Calculated properties

| Crystal | Case | Method | Remark | Result |
|---|---|---|---|---|
| wurtzite GaN with Ca on 25% of the cation sites and Ta on 12.5% of the cation sites | stress-free, one quasi-random Ga30Ca12Ta6N48 cell, single domain | r²SCAN+rVV10 | not checked against measurements | e31 -0.70 C m⁻²; e15 -0.43 C m⁻²; piezoelectric stress constant e$_{31}$,f of a clamped thin film -0.85 C m⁻² |
| Hf$_{0.5}$Zr$_{0.5}$O$_2$ (polar orthorhombic Pca2₁) doped with Ca on 3.12% of the cation sublattice and charge-balanced by vacancies on 1.56% of O sites | ε$_{biax}$ = -2%, (001) film, one Zr$_{16}$Hf$_{15}$CaO$_{63}$ SQS, monodomain, axes: 1 long, 3 along P (P = 0 in fluorite) | LDA | not checked against measurements | e31 -0.15 C m⁻²; e32 -1.73 C m⁻²; e15 0.09 C m⁻²; e24 0.87 C m⁻² |
| ZrO$_2$ (polar orthorhombic, No. 29) doped with Sc and V on 9.38% and 9.38% of the cation sites respectively | σ = 0, Zr$_{26}$Sc$_3$V$_3$O$_{64}$ SQS (one configuration), monodomain, direction 1 = longest axis, direction 3 = +P defined from the fluorite structure | HSE06 | not checked against measurements | e31 -1.05 C m⁻²; e32 -0.98 C m⁻²; e15 -0.64 C m⁻²; e24 0.24 C m⁻² |
| Ti-substituted Pca2₁ Hf$_{0.5}$Zr$_{0.5}$O$_2$, 6.25% of cation sites | ε$_{biax}$ = -3%, (001) film, one Hf$_{15}$Zr$_{15}$Ti$_2$O$_{64}$ SQS, monodomain, axes: 1 long, 3 along P (P = 0 in fluorite) | r2SCAN | not checked against measurements | e31 -0.97 C m⁻²; e32 -1.97 C m⁻²; e15 -0.06 C m⁻²; e24 0.94 C m⁻² |
| Ce-substituted Pca2₁ ZrO$_2$, 25% of cation sites | σ = 0, Zr$_{24}$Ce$_8$O$_{64}$ SQS (one configuration), monodomain, direction 1 = longest axis, direction 3 = +P defined from the fluorite structure | r2SCAN | not checked against measurements; the polar phase is strongly distorted | e31 -0.49 C m⁻²; e32 -1.05 C m⁻²; e15 -0.05 C m⁻²; e24 0.83 C m⁻² |
| ZrO$_2$ in the polar orthorhombic Pca2_1 structure with Ga replacing 6.25% and Sc replacing 6.25% of the cations, charge-balanced by vacancies on 3.12% of the O sites | σ = 0, Zr$_{28}$Ga$_2$Sc$_2$O$_{62}$ SQS (one configuration), monodomain, direction 1 = longest axis, direction 3 = +P defined from the fluorite structure | HSE06 | not checked against measurements; the polar phase is strongly distorted | e31 0.12 C m⁻²; e32 -1.62 C m⁻²; e15 -0.14 C m⁻²; e24 1.10 C m⁻² |
| HfO$_2$ (polar orthorhombic Pca2₁) doped with Gd on 12.5% of the cation sublattice and charge-balanced by vacancies on 3.12% of O sites | ε$_{biax}$ = -2%, (001) film, one Hf$_{28}$Gd$_4$O$_{62}$ SQS, monodomain, axes: 1 long, 3 along P (P = 0 in fluorite) | LDA | not checked against measurements | e31 0.18 C m⁻²; e32 -1.29 C m⁻²; e15 0.38 C m⁻²; e24 0.94 C m⁻² |
| AlN (wurtzite), B content 16.7% of cation sites | (0001) film, -2% epitaxial strain, one Al$_{40}$B$_8$N$_{48}$ SQS supercell, single-domain state | LDA | not checked against measurements; linear only in small strains | e31 -0.70 C m⁻²; e15 -0.44 C m⁻²; piezoelectric stress constant e$_{31}$,f of a clamped thin film -0.93 C m⁻² |
| Hf$_{0.5}$Zr$_{0.5}$O$_2$ (polar orthorhombic Pca2₁) doped with Mg on 3.12% of the cation sublattice and charge-balanced by vacancies on 1.56% of O sites | ε$_{biax}$ = -2%, (001) film, one Zr$_{16}$Hf$_{15}$MgO$_{63}$ SQS, monodomain, axes: 1 long, 3 along P (P = 0 in fluorite) | r²SCAN+rVV10 | not checked against measurements | e31 -0.55 C m⁻²; e32 -1.66 C m⁻²; e15 -0.01 C m⁻²; e24 0.83 C m⁻² |
| wurtzite AlN with Sc on 50% of the cation sites, with the dopants confined to every second basal plane | stress-free, Al24Sc24N48 cell, single domain | HSE06 | - | e31 -0.57 C m⁻²; e15 -0.29 C m⁻²; piezoelectric stress constant e$_{31}$,f of a clamped thin film -1.86 C m⁻² |
| Hf$_{0.5}$Zr$_{0.5}$O$_2$ (polar orthorhombic Pca2₁) doped with Tb on 12.5% of the cation sublattice and charge-balanced by vacancies on 3.12% of O sites | σ = 0, Hf$_{14}$Zr$_{14}$Tb$_4$O$_{62}$ SQS (one configuration), monodomain, direction 1 = longest axis, direction 3 = +P defined from the fluorite structure | LDA | not checked against measurements | e31 0.37 C m⁻²; e32 -1.08 C m⁻²; e15 0.29 C m⁻²; e24 0.91 C m⁻² |
| Hf$_{0.5}$Zr$_{0.5}$O$_2$ (polar orthorhombic Pca2₁) doped with Sc on 12.5% of the cation sublattice and charge-balanced by vacancies on 3.12% of O sites | ε$_{biax}$ = -2%, (001) film, one Hf$_{14}$Zr$_{14}$Sc$_4$O$_{62}$ SQS, monodomain, axes: 1 long, 3 along P (P = 0 in fluorite) | LDA | not checked against measurements; the polar phase is strongly distorted | e31 2.57 C m⁻²; e32 -1.11 C m⁻²; e15 0.58 C m⁻²; e24 1.27 C m⁻² |
| Hf$_{0.5}$Zr$_{0.5}$O$_2$ (polar orthorhombic Pca2₁) doped with Be on 3.12% of the cation sublattice and charge-balanced by vacancies on 1.56% of O sites | ε$_{biax}$ = -2%, (001) film, one Zr$_{16}$Hf$_{15}$BeO$_{63}$ SQS, monodomain, axes: 1 long, 3 along P (P = 0 in fluorite) | r²SCAN+rVV10 | not checked against measurements | e31 -0.80 C m⁻²; e32 -1.77 C m⁻²; e15 -0.06 C m⁻²; e24 0.81 C m⁻² |
| polar orthorhombic (Pca21) HfO2 with Gd on 12.5% of the cation sites, Si on 6.25% of the cation sites and compensating vacancies on 3.12% of the O sites | stress-free, one quasi-random Hf26Gd4Si2O62 cell, single domain, axis 1 the long one and 3 along the polarization as counted from fluorite | PBEsol | not checked against measurements; the polar phase is strongly distorted | e31 -7.89 C m⁻²; e32 -6.00 C m⁻²; e15 0.00 C m⁻²; e24 0.47 C m⁻² |
| HfO$_2$ (polar orthorhombic Pca2₁) doped with Ca on 3.12% of the cation sublattice and charge-balanced by vacancies on 1.56% of O sites | ε$_{biax}$ = -3%, (001) film, one Hf$_{31}$CaO$_{63}$ SQS, monodomain, axes: 1 long, 3 along P (P = 0 in fluorite) | LDA | not checked against measurements | e31 -0.31 C m⁻²; e32 -1.61 C m⁻²; e15 0.12 C m⁻²; e24 0.86 C m⁻² |
| ZrO$_2$ (polar orthorhombic Pca2₁) doped with Tm on 12.5% of the cation sublattice and charge-balanced by vacancies on 3.12% of O sites | σ = 0, Zr$_{28}$Tm$_4$O$_{62}$ SQS (one configuration), monodomain, direction 1 = longest axis, direction 3 = +P defined from the fluorite structure | HSE06 | not checked against measurements; the polar phase is strongly distorted | e31 0.08 C m⁻²; e32 -0.53 C m⁻²; e15 0.34 C m⁻²; e24 0.94 C m⁻² |
| wurtzite GaN with B on 12.5% of the cation sites | stress-free, one quasi-random Ga42B6N48 cell, single domain | LDA | not checked against measurements | e31 -0.38 C m⁻²; e15 -0.25 C m⁻²; piezoelectric stress constant e$_{31}$,f of a clamped thin film -0.52 C m⁻² |
| ZrO$_2$ (polar orthorhombic Pca2₁) doped with Ga on 6.25% of the cation sublattice and charge-balanced by vacancies on 1.56% of O sites | ε$_{biax}$ = -2%, (001) film, one Zr$_{30}$Ga$_2$O$_{63}$ SQS, monodomain, axes: 1 long, 3 along P (P = 0 in fluorite) | PBEsol | not checked against measurements | e31 0.21 C m⁻²; e32 -1.89 C m⁻²; e15 0.08 C m⁻²; e24 1.13 C m⁻² |
| yttrium-substituted HfO$_2$ in the polar oIII phase (Pca2_1, 12.5 cat.% dopant aggregated on neighboring cation sites, compensated by V_O on 3.12% of the O sublattice) | σ = 0, Hf$_{28}$Y$_4$O$_{62}$ simulation cell, monodomain, direction 1 = longest axis, direction 3 = +P defined from the fluorite structure | r²SCAN+rVV10 | not checked against measurements | e31 0.26 C m⁻²; e32 -1.06 C m⁻²; e15 0.27 C m⁻²; e24 0.80 C m⁻² |
| Hf$_{0.5}$Zr$_{0.5}$O$_2$ (polar orthorhombic Pca2₁) doped with Dy on 18.8% of the cation sublattice and charge-balanced by vacancies on 4.69% of O sites | σ = 0, Hf$_{13}$Zr$_{13}$Dy$_6$O$_{61}$ SQS (one configuration), monodomain, direction 1 = longest axis, direction 3 = +P defined from the fluorite structure | r2SCAN | not checked against measurements; the polar phase is strongly distorted; a more distorted form of the stress-free polar phase is lower | e31 0.08 C m⁻²; e32 -0.44 C m⁻²; e15 0.07 C m⁻²; e24 0.50 C m⁻² |
| ZrO$_2$ (polar orthorhombic Pca2₁) doped with Al on 6.25% of the cation sublattice and charge-balanced by vacancies on 1.56% of O sites | ε$_{biax}$ = +2%, (111) film, one Zr$_{30}$Al$_2$O$_{63}$ SQS, monodomain, axes: 1 long, 3 along P (P = 0 in fluorite) | r2SCAN | not checked against measurements | e31 -1.97 C m⁻²; e32 -1.61 C m⁻²; e15 -0.17 C m⁻²; e24 0.95 C m⁻² |
| ZrO$_2$ (polar orthorhombic Pca2₁) doped with Be on 3.12% of the cation sublattice and charge-balanced by vacancies on 1.56% of O sites | ε$_{biax}$ = 0%, (111) film, one Zr$_{31}$BeO$_{63}$ SQS, monodomain, axes: 1 long, 3 along P (P = 0 in fluorite) | r2SCAN | not checked against measurements | e31 -1.77 C m⁻²; e32 -2.22 C m⁻²; e15 -0.08 C m⁻²; e24 0.71 C m⁻² |
| polar orthorhombic (Pca21) ZrO2 with Lu on 18.8% of the cation sites and compensating vacancies on 4.69% of the O sites | stress-free, one quasi-random Zr26Lu6O61 cell, single domain, axis 1 the long one and 3 along the polarization as counted from fluorite | r2SCAN | not checked against measurements; the polar phase is strongly distorted | e31 0.43 C m⁻²; e32 -0.81 C m⁻²; e15 0.16 C m⁻²; e24 0.59 C m⁻² |
| polar orthorhombic (Pca21) HfO2 with Ce on 6.25% of the cation sites | (111) film at +3% biaxial strain, one quasi-random Hf30Ce2O64 cell, single domain, axis 1 the long one and 3 along the polarization as counted from fluorite | r²SCAN+rVV10 | not checked against measurements | e31 -3.60 C m⁻²; e32 -2.15 C m⁻²; e15 -0.59 C m⁻²; e24 0.65 C m⁻² |